First-principles data

[r²SCAN+rVV10//rev-vdW-DF2] reaction [CoCl2]2(g) + 8 SiHCl3(g) → Co2Si(s) + 7 SiCl4(g) + 4 H2(g) (remark: this method missed its lab check, putting depositions too far uphill): ΔE_elec of reaction = -4.60 eV, reaction free energy at 200 °C with each gas at 1 bar = -4.72 eV, reaction free energy at 300 °C with each gas at 1 bar = -4.72 eV, reaction free energy at 400 °C with each gas at 1 bar = -4.72 eV
[r²SCAN + T-matrix and Boltzmann transport] ZnInGaO4 in R3m, V on In's site, ordered model, charge +1, 1 unpaired electron, no free-carrier scattering, 1e20 defects/cm³, averaged over directions (remark: this method missed its lab check on dopants that give free carriers; the defect's scattering is probably a little low; leaves out scattering by the defect's spin or reorientation; the change in the bonds probably reaches beyond the atoms calculated; the real, disordered material conducts heat much less well): lattice thermal conductivity at 300 K with defect scattering from force-constant changes only = 20.5 W/(m K)
[LAK on r²SCAN geometries] amorphous In-Ga-Zn-O (In:Ga:Zn = 2:3:1), O atom (bonded to 3 Ga at 1.84 to 1.95 Å), non-defective cell, melt-quench realization 5 (remark: such values missed their lab check; a learned potential made the glass): oxygen-17 quadrupolar coupling C_Q = 4.36 MHz
[HSE06 on r²SCAN geometries] anatase TiO2 (I41/amd) with Sb on 6.25% of the Ti sites (1.8×10²¹ cm⁻³), periodic array of neutral dopants, at the undoped r2SCAN lattice, no spin-orbit coupling (remark: this method missed its lab check): calculated band gap change of the undoped host at the same electron concentration in a jellium background = -0.060 eV, m*e,opt of the undoped host at matched carrier density with jellium compensation = 0.952 m0, unscreened plasma frequency of the undoped host with the same number of electrons in a jellium background = 1.63 eV
[DFT (PBEsol)] AlN in the wurtzite structure with 12.5% Mg and 12.5% Zr cation substitution and with doped and dopant-free cation planes alternating along c, zero stress, Al36Mg6Zr6N48 supercell, homogeneous polarization switching via the layered hexagonal phase (remark: not checked against measurements): transition-state energy for polarization switching, relative to the initial polar state = 119.8 meV per formula unit, energy of the switched state relative to the initial state, with the dopant sites unchanged = 0.0 meV per formula unit, spontaneous polarization Ps (half the switched charge along c) = 121.5 μC/cm²
[transition-state theory with Eckart tunneling on r²SCAN-D4//ωB97X-D3(BJ)] gas-phase silylation Sc(Me-amd)Cp2 + SiH4 → Sc(SiH3)Cp2 + HMe-amd, HMe-amd: N,N'-dimethylacetamidine, Me-amd: N,N'-dimethylacetamidinate (remark: not checked against measurements): decadic logarithm of the reaction rate constant in cm³ per molecule per second at 100 °C in the high-pressure limit = -32.6, decadic logarithm of the reaction rate constant in cm³ per molecule per second at 200 °C in the high-pressure limit = -27.1, decadic logarithm of the reaction rate constant in cm³ per molecule per second at 300 °C in the high-pressure limit = -24.2, decadic logarithm of the reaction rate constant in cm³ per molecule per second at 400 °C in the high-pressure limit = -22.5
[HSE06 on r²SCAN geometries] Si3Ge:Sb (P-4m2, [Sb] = 3.8×10²⁰ cm⁻³, 1.04% of Si sites), chemically ordered alloy, neutral supercell dopants, site coordinated by 2 Si + 2 Ge, host r2SCAN lattice constants, mm2 site symmetry, SOC neglected (remark: this method missed its lab check; another form is close in energy, and other methods may prefer it): optical effective mass m*_opt from rigidly filling the undoped host's conduction band with as many electrons = 0.422 m0, unscreened plasma energy of the undoped host in the rigid-band approximation at the same electron concentration = 1.11 eV
[HSE06 hybrid DFT] wurtzite GaN in P63mc, B on Ga's site next to Fe on Ga's site, charge 0, spin 5/2, about C1 symmetry, nucleus: Ga with 4 N at 1.95 to 1.96 Å, 3.24 Å from the atom with the most spin: e²qQ/h for ⁶⁹Ga = -2.19 MHz, η = 0.47, net spin within the atom's Voronoi cell = 0.008 electrons, Ns↑ − Ns↓ in the atom's PAW sphere = 0.002 electrons, atomic p spin population ρp (PAW sphere) = 0.004 electrons, Nd↑ − Nd↓ in the atom's PAW sphere = 0.003 electrons